DFT (r2SCAN) gives Zn5Au4Ir (space group #10) a calculated band gap of 0.0 eV.
DFT (r2SCAN) predicts that ordered HfSb0.5As0.5 (space group #115) has a calculated band gap of 0.0 eV.
hybrid DFT (HSE06) predicts that TaLu2N3I2 (space group #160) has a calculated band gap of 0.0 eV.
DFT (r2SCAN) predicts that NiCo3Mg2 (space group #194) has a calculated band gap of 0.0 eV.
hybrid DFT (HSE06) predicts that orthorhombic CaCl2 (space group Pnnm) has a calculated band gap of 7.0 eV. Experimentally, CaCl2 (Pnnm) has a band gap of 10.5 eV (single crystal, XPS and quantum yield).
hybrid DFT (HSE06) predicts that Be2LaH7 (space group #7) has a calculated band gap of 4.0 eV.
hybrid DFT (HSE06) gives ScCuPbS3 (space group #63) a calculated band gap of 2.0 eV.
hybrid DFT (HSE06) predicts that GaBiO3 (space group #161) has a calculated band gap of 4.3 eV.